DFT results

formula; space group; case; method; remark; result
SnRhZrLi; F-43m, no. 216; -; PBEsol; -; static dielectric constant 28.6
AlRbC2O6; R-3, no. 148; -; DD-r2SCANH; -; computed band gap 9.51 eV
PdNi2Pt6Co3; P-1, no. 2; -; HSE06; -; volume 14.0 Å³/atom
Ba3PtO4; I4/mmm; -1% biaxial strain in the (001) plane; HSE06; -; computed band gap 2.86 eV
Cu2PS4; I-42m, no. 121; +1.2% biaxial strain in the (001) plane; SevenNet-l3i5 (machine-learned potential); -; lowest optical phonon at the zone centre (negative if imaginary) 69.66 cm⁻¹
In2Ga5P7; I-4m2; -; PET-OMAD-S (machine-learned potential); -; bulk modulus 74 GPa
TiCu3In2; P4/mmm; -; MACE-MPA-0 (machine-learned potential); -; volume 16.3 Å³/atom
Ni2Y2Mg; Immm, no. 71; at 1.5 GPa; HSE06; -; volume 19.5 Å³/atom
AlInZnS4; I-4, no. 82; -; PBEsol; -; mean electron effective mass 0.23 m_e
SrCa2S3; P-3m1; -; GAM; without LO-TO splitting; highest zone-center phonon frequency 300 cm-1
NiAuSn; I4/mmm; -; r2SCAN; without LO-TO splitting; highest zone-center phonon frequency 199 cm-1
BiLi2Rb4Sb; Amm2, no. 38; -3% uniaxial strain along [001]; r2SCAN; without LO-TO splitting; highest zone-center phonon frequency 440 cm-1
ordered Ba0.5Sr0.5SnS2; P2/m, no. 10; on the lattice of BaSrSn2Se4; HSE06; -; computed smallest direct gap 1.966 eV
PbMg3TeSSe2; Cm; -; r2SCAN; -; "mean electronic relative permittivity 5.596; long-wavelength refractive index (mean over directions) 2.366"
Ni2PtRuGe2; P4mm, no. 99; -; PBEsol; without LO-TO splitting; highest zone-center phonon frequency 290 cm-1
Ir3Fe; Fmmm, no. 69; -; HSE06; -; computed band gap 0.00 eV
Zn2Si; Immm, no. 71; -; PBEsol; -; lowest optical phonon at the zone centre (negative if imaginary) 74.92 cm⁻¹
SnGaZr4N2; P-6m2, no. 187; -; r2SCAN; -; "resistivity from phonons at 300 K (in the basal plane) 25.33 μΩ cm; resistivity from phonons at 300 K (along c) 66.57 μΩ cm; electron-phonon coupling constant λ 0.568; electrons' mean free path at 300 K 4.864 nm"
BaGa2PbO6; R-3; -; PBEsol; -; mean electron effective mass 0.37 m_e
CdZn3Se3Te; Cm; +1.5% uniaxial strain along [001]; PBEsol; without LO-TO splitting; highest zone-center phonon frequency 201 cm-1
GaNiNb6; Pm-3, no. 200; -; r2SCAN; -; density of states within about 0.2 eV of the Fermi level 1.365 states/eV per atom
antiperovskite InSc3N; -; -; HISS; -; computed band gap 0.00 eV
Hg2MgS3; Cc, no. 9; +3.6% uniaxial strain along [010]; HSE06; -; "lattice constant a 7.011 Å; lattice constant b 12.80 Å; lattice constant c 7.033 Å; density 5.770 g/cm³; mean distance to the nearest neighbour 2.497 Å; shortest distance from Hg to its first shell of neighbours 2.565 Å"
BeS; P42/mnm; -; PET-OMAD-S (machine-learned potential); -; "shear modulus (Hill average) 44.33 GPa; Young's modulus (Hill average) 113.2 GPa; elastic constant C11 123.3 GPa; elastic constant C12 65.20 GPa; elastic constant C13 50.60 GPa; elastic constant C33 186.3 GPa"